Simulation summary

Sc2Sr3O6 in I4/mmm by DFT (PBEsol) (remark: without LO-TO splitting) → highest Γ-point phonon frequency 674 cm-1
CdHgZn2S4 in R3m by HSE06 hybrid DFT (remark: without LO-TO splitting) → highest Γ-point phonon frequency 335 cm-1
W2BaSe6 in C2/m by r2SCAN meta-GGA (remark: without LO-TO splitting) → highest Γ-point phonon frequency 284 cm-1
In5N4P in R3m, -1.5% [0001] uniaxial strain by r2SCAN meta-GGA (remark: without LO-TO splitting) → highest Γ-point phonon frequency 575 cm-1
ordered Sr0.5Ca0.5N2 in C2, +1% [010] uniaxial strain by r2SCAN meta-GGA (remark: without LO-TO splitting) → highest Γ-point phonon frequency 1599 cm-1
HgMg3Te4 in Amm2, +1% uniaxial strain along [001] by DFT (PBEsol) (remark: without LO-TO splitting) → highest Γ-point phonon frequency 276 cm-1
Au2YSi2 in I4/mmm, keeping the YFe2Si2 lattice by DFT (PBEsol) (remark: without LO-TO splitting) → highest Γ-point phonon frequency 722 cm-1
ordered Mg0.75Zn0.25O in P4/nmm by DFT (PBEsol) (remark: without LO-TO splitting) → highest Γ-point phonon frequency 658 cm-1
AsNO in Cc by PET-MAD-S 1.6 (machine-learned potential) (remark: without LO-TO splitting) → highest Γ-point phonon frequency 994 cm-1
ZrCdCs2O4 in I-4 by MACE-MPA-0 (machine-learned potential) (remark: without LO-TO splitting) → highest Γ-point phonon frequency 715 cm-1
YbHgSn in P63mc, -2% biaxial strain in the (0001) plane by DFT (PBEsol) (remark: without LO-TO splitting) → highest Γ-point phonon frequency 154 cm-1
FeRh2Hf in P4/mmm by HSE12 (remark: not the ground state; doubtful: the cell isn't fully relaxed; without LO-TO splitting) → highest Γ-point phonon frequency 234 cm-1
Pt4CoFeTa2 in Cmmm by DFT (PBEsol) (remark: without LO-TO splitting) → highest Γ-point phonon frequency 236 cm-1
Zn2AgNi2Ca in P-3m1, keeping the CaAu2AgZn2 lattice by SevenNet-l3i5 (machine-learned potential) (remark: without LO-TO splitting) → highest Γ-point phonon frequency 175 cm-1
Y2ZrO3 in I4/mmm by r2SCAN meta-GGA (remark: without LO-TO splitting) → highest Γ-point phonon frequency 453 cm-1
Au2Se in P-3m1 by HSE06 hybrid DFT (remark: without LO-TO splitting) → highest Γ-point phonon frequency 130 cm-1
ordered Mg0.2Cd0.8Se in R3m by PET-MAD-S 1.6 (machine-learned potential) (remark: without LO-TO splitting) → highest Γ-point phonon frequency 308 cm-1
L12-ordered PtFe3, (111) plane strained biaxially by +1.5% by MACE-MPA-0 (machine-learned potential) (remark: without LO-TO splitting) → highest Γ-point phonon frequency 214 cm-1
CsKCaH4 in I4mm by r2SCAN meta-GGA (remark: without LO-TO splitting) → highest Γ-point phonon frequency 1138 cm-1
Na3HF2 in Immm, +0.8% [001] uniaxial strain by r2SCAN meta-GGA (remark: without LO-TO splitting) → highest Γ-point phonon frequency 844 cm-1
Ga4AlPAs4 in R3m by HSE06 hybrid DFT (remark: without LO-TO splitting) → highest Γ-point phonon frequency 440 cm-1
IrRbAgKH6 in F-43m by HSE06 hybrid DFT (remark: without LO-TO splitting) → highest Γ-point phonon frequency 2247 cm-1
Al3AgTi2 in Cmmm, (010) plane strained biaxially by +0.75% by EAM (force field) (remark: doubtful: it relaxed to a cell whose proportions differ from the given one's by over 8%; without LO-TO splitting) → highest Γ-point phonon frequency 272 cm-1
Al3Rh2W in P4/mmm by PET-MAD-S 1.6 (machine-learned potential) (remark: without LO-TO splitting) → highest Γ-point phonon frequency 400 cm-1
Ba4AsI5 in C2/m, keeping the Pb4AsI5 lattice by HSE06 hybrid DFT (remark: without LO-TO splitting) → highest Γ-point phonon frequency 162 cm-1
AuAsTe4 in C2/m, ε = +1.5% along [100], all other strain components zero by r2SCAN meta-GGA (remark: without LO-TO splitting) → highest Γ-point phonon frequency 146 cm-1
Ba2TiS2Te2 in I4/mmm by PET-OMat-S (machine-learned potential) (remark: without LO-TO splitting) → highest Γ-point phonon frequency 237 cm-1
Cu2Mg2Ba in I4/mmm by r2SCAN meta-GGA (remark: without LO-TO splitting) → highest Γ-point phonon frequency 244 cm-1
half-Heusler CoTiAs in F-43m, under 12 GPa by DFT (PBEsol) (remark: without LO-TO splitting) → highest Γ-point phonon frequency 325 cm-1
BiRbS2 in R3m by r2SCAN meta-GGA (remark: without LO-TO splitting) → highest Γ-point phonon frequency 254 cm-1
AlIn4P4As in I-4m2, under 1 GPa by PET-OMAD-S (machine-learned potential) (remark: without LO-TO splitting) → highest Γ-point phonon frequency 407 cm-1
SnMgPb2Te4 in R3m by DFT (PBEsol) (remark: without LO-TO splitting) → highest Γ-point phonon frequency 197 cm-1